Simulation summary

PBEsol gives ordered Ta0.5Nb1.5Ru3 (Amm2) a bulk modulus of 249 GPa.
PET-OMAD-S (machine-learned potential) gives AlV4C2P (P-6m2) a bulk modulus of 188 GPa.
PBEsol gives Al2Ti5Mg (Cmmm) a bulk modulus of 105 GPa.
PET-MAD-S 1.6 (machine-learned potential) gives Ca2Ba2SbTe2Cl (I4/mmm) a bulk modulus of 30 GPa.
PET-OMat-S (machine-learned potential) gives ordered PbGe0.25Sn0.75 (P-43m) a bulk modulus of 31 GPa.
PET-OMAD-S (machine-learned potential) predicts that CsCl-type CsI (Pm-3m) (at 0.5 GPa) has a bulk modulus of 15 GPa. Measurements on CsI (B2 (CsCl-type), Pm-3m) at ambient pressure find a bulk modulus of 11.9 GPa.
MACE-MPA-0 (machine-learned potential) predicts that HgCd2STe2 (Imm2) has a bulk modulus of 37 GPa.
MACE-MPA-0 (machine-learned potential) gives HfTaNbRu3 (P4mm) a bulk modulus of 179 GPa.
PBEsol predicts that ordered Sc0.25Ga0.25Al0.5N (Cm) has a bulk modulus of 179 GPa.
rVV10 gives Hg2AsI2 (P-1) a bulk modulus of 19 GPa.
PET-OMat-S (machine-learned potential) predicts that ordered BeSiP1.5Sb0.5 (C2) has a bulk modulus of 79 GPa.
PET-OMat-S (machine-learned potential) gives Zn2Cu2MgSr (P-3m1) a bulk modulus of 52 GPa.
HSE06 gives Sn2TlKBr6 (R3) a bulk modulus of 5 GPa.
PBEsol gives ZrAuLi (I4mm) a bulk modulus of 97 GPa.
rVV10 predicts that BiSb3Se6 (Cm) has a bulk modulus of 34 GPa.
HSE06 gives ordered Ga2Si0.5Ge0.5Se (I-4) a bulk modulus of 60 GPa.
PBEsol predicts that TiZrMgO5 (Cmc21) has a bulk modulus of 157 GPa.
LDA predicts that Sn2AgYS4 (P2/m) has a bulk modulus of 75 GPa.
HSEsol predicts that PbSn2ZnS4 (Cm) has a bulk modulus of 34 GPa.
PBEsol gives Zn2IrMg (I-4m2) a bulk modulus of 137 GPa.
PET-MAD-S 1.6 (machine-learned potential) predicts that Ba4H4AtCl3 (I4mm) has a bulk modulus of 16 GPa.
PET-OMat-S (machine-learned potential) gives ZnFe6Si (P4/mmm) a bulk modulus of 135 GPa.
PBEsol predicts that Cu4CoFeTa2 (Cmmm) has a bulk modulus of 218 GPa.
PBEsol predicts that VHf3C4 (Pm-3m) has a bulk modulus of 256 GPa.
PBEsol gives TaYO4 (C2/m) a bulk modulus of 158 GPa.
MACE-MPA-0 (machine-learned potential) predicts that YLiSTe (P3m1) has a bulk modulus of 37 GPa.
r2SCAN predicts that Pd3Na2 (Immm) has a bulk modulus of 55 GPa.
PBEsol predicts that RuTiGe (P63/mmc) has a bulk modulus of 203 GPa.
PBEsol gives PbV2 (I4/mmm) a bulk modulus of 143 GPa.
SevenNet-0 (machine-learned potential) predicts that MgCdZn3Se5 (R3m) has a bulk modulus of 50 GPa.
PET-MAD-S 1.6 (machine-learned potential) predicts that AlGa3In2P6 (Pmm2) has a bulk modulus of 74 GPa.
BEEF-vdW gives PbZr3Ca4O12 (Im-3m) a bulk modulus of 143 GPa.